DFT results

DFT-HSE06 gives tetragonal TaHfMoRh (space group P4mm) (remark: without LO-TO splitting) a highest zone-center phonon frequency of 244 cm⁻¹.
EAM (force field) predicts that tetragonal Zr3Cu2 (space group I4/mmm) has a lowest optical phonon at the zone centre (negative if imaginary) of 95.76 cm⁻¹.